| Crystal | Symmetry | Theory | Largest long-lived d-shell local moment in the paramagnetic state [Bohr magnetons] | Largest instantaneous d-shell moment m_inst [Bohr magnetons] |
|---|---|---|---|---|
| Hf4CrCN4 | I4mm | PBEsol+DMFT | 3.023 | 3.285 |